DFT results

Task: estimate the GGA-PBEsol result for wurtzite AlN containing 8.33 at.% lutetium relative to total cations ((0001)-oriented film at -3% epitaxial strain, biaxial, one Al44Lu4N48 special quasirandom structure, uniform switching through the hexagonal layered (h-BN-type) phase) (remark: not checked against measurements).
Answer: switching barrier 618.7 meV per formula unit, energy of the reversed state relative to the start, with the dopants left in place 0.2 meV per formula unit and spontaneous polarization (half the charge switched along c) 142.8 μC/cm²

Task: estimate the r²SCAN result for HfO2 (Pca2₁) ((001) film at +1% in-plane biaxial strain, single-domain switching, cross-plane oxygen motion through Pbcm) (remark: not checked against measurements).
Answer: switching barrier 186.9 meV per formula unit and spontaneous polarization (half the charge switched along c) 70.6 μC/cm²

Task: estimate the DFT-LDA result for wurtzite AlN containing 16.7 at.% yttrium relative to total cations ((0001)-oriented film at -2% biaxial strain, single Al40Y8N48 special quasirandom structure, lowest unconstrained polarization-switching path found for 48 formula units) (remark: not checked against measurements).
Answer: switching barrier 67.5 meV per formula unit

Q: What does DFT-LDA give for wurtzite GaN containing 41.7 at.% indium relative to total cations (0 GPa, one Ga28In20N48 quasirandom supercell, spatially uniform +P to −P switching through P6_3/mmc) (remark: not checked against measurements)?
A: The switching barrier is 402.5 meV per formula unit, the energy of the reversed state relative to the start, with the dopants left in place is -0.4 meV per formula unit and the spontaneous polarization (half the charge switched along c) is 124.4 μC/cm².

Q: What does DFT-LDA give for polar orthorhombic (Pca21) HfO2 with Ca on 3.12% of the cation sites and compensating vacancies on 1.56% of the O sites ((001) film at -2% biaxial strain, one quasi-random Hf31CaO63 cell, uniform polarization reversal with the polar and spacer layers swapping roles) (remark: not checked against measurements)?
A: The switching barrier is 72.6 meV per formula unit, the energy of the reversed state relative to the start, with the dopants left in place is 25.7 meV per formula unit and the spontaneous polarization (half the charge switched along c) is 57.4 μC/cm².

Q: What does HSE06 on r²SCAN+rVV10 geometries give for polar Pca2₁ ZrO2 containing Sc on 6.25% of cation sites together with compensating O-site vacancies on 1.56% of O sites ((111)-oriented film at -3% epitaxial strain, biaxial, one Zr30Sc2O63 special quasirandom structure, uniform switching in which polar layers become spacers and vice versa) (remark: not checked against measurements)?
A: The switching barrier is 29.1 meV per formula unit.

Q: What does GGA-PBEsol give for Si-doped polar orthorhombic ZrO2 (Pca2₁) with Si on 6.25% of cation sites (film orientation (001), biaxial strain -2%, one Zr30Si2O64 SQS, switching path: uniform, via tetragonal) (remark: not checked against measurements)?
A: The switching barrier is 31.2 meV per formula unit, the energy of the reversed state relative to the start, with the dopants left in place is 12.8 meV per formula unit and the spontaneous polarization (half the charge switched along c) is 50.8 μC/cm².

Q: What does GGA-PBEsol give for polar Pca2₁ ZrO2 containing Ni on 6.25% of cation sites together with compensating O-site vacancies on 3.12% of O sites (stress-free cell, one SQS of composition Zr30Ni2O62, uniform +P to -P reversal, polar ↔ spacer layers) (remark: not checked against measurements)?
A: The switching barrier is 28.2 meV per formula unit, the energy of the reversed state relative to the start, with the dopants left in place is 19.9 meV per formula unit and the spontaneous polarization (half the charge switched along c) is 43.2 μC/cm².

Task: estimate the r²SCAN result for polar Pca2₁ Hf0.5Zr0.5O2 containing Be on 3.12% of cation sites together with compensating O-site vacancies on 1.56% of O sites (zero stress, one Zr16Hf15BeO63 SQS supercell, coherent switching, oxygen moving across the cation planes, Pbcm pathway) (remark: not checked against measurements).
Answer: switching barrier 155.0 meV per formula unit, energy of the reversed state relative to the start, with the dopants left in place 1.0 meV per formula unit and spontaneous polarization (half the charge switched along c) 72.4 μC/cm²

Q: What does DFT-LDA give for ZrO2 (Pca2₁) ((111) film, εxx = εyy = -3%, lowest unconstrained switching pathway found, 32 f.u. switched) (remark: not checked against measurements; the path passes a structure below both polar states)?
A: The switching barrier is 16.1 meV per formula unit.

Task: estimate the DFT-LDA result for w-GaN with 41.7% Sc on the cation sublattice, ordered as complete columns parallel to c (homogeneous ferroelectric switching via the layered hexagonal (h-BN-like) state, Ga28Sc20N48 supercell, zero external stress) (remark: not checked against measurements).
Answer: switching barrier 124.1 meV per formula unit and energy of the reversed state relative to the start, with the dopants left in place -0.1 meV per formula unit

Task: estimate the HSE06 on r²SCAN+rVV10 geometries result for wurtzite Al0.83Sc0.17N containing 8.33 at.% indium relative to total cations (0 GPa, one Al36Sc8In4N48 quasirandom supercell, spatially uniform +P to −P switching through P6_3/mmc) (remark: not checked against measurements).
Answer: switching barrier 183.6 meV per formula unit

Task: estimate the HSE06 on r²SCAN+rVV10 geometries result for polar orthorhombic (Pca21) ZrO2 with Ca on 6.25% of the cation sites and compensating vacancies on 3.12% of the O sites (stress-free, one quasi-random Zr30Ca2O62 cell, lowest unconstrained path found for polarization reversal in 32 formula units) (remark: not checked against measurements; the polar phase is strongly distorted).
Answer: switching barrier 20.7 meV per formula unit

Task: estimate the HSE06 on r²SCAN+rVV10 geometries result for polar orthorhombic (Pca21) ZrO2 with Ti on 6.25% of the cation sites ((111) film at +2% biaxial strain, one quasi-random Zr30Ti2O64 cell, lowest unconstrained path found for polarization reversal in 32 formula units) (remark: not checked against measurements).
Answer: switching barrier 11.2 meV per formula unit

Q: What does r²SCAN give for wurtzite-type AlN with calcium substituted on 16.7% and titanium on 16.7% of the cation sites (0 GPa, one Al32Ca8Ti8N48 quasirandom supercell, spatially uniform +P to −P switching through P6_3/mmc) (remark: not checked against measurements)?
A: The switching barrier is 181.4 meV per formula unit, the energy of the reversed state relative to the start, with the dopants left in place is -4.3 meV per formula unit and the spontaneous polarization (half the charge switched along c) is 118.9 μC/cm².

Task: estimate the HSE06 on r²SCAN+rVV10 geometries result for Lu,Nb-codoped polar orthorhombic HfO2 (Pca2₁) with 3.12% Lu and 3.12% Nb on the cation sites (stress-free cell, one SQS of composition Hf30LuNbO64, uniform +P to -P reversal, polar ↔ spacer layers) (remark: not checked against measurements; may be too low, as this method's own top may lie elsewhere; another path to the same state is lower).
Answer: switching barrier 42.4 meV per formula unit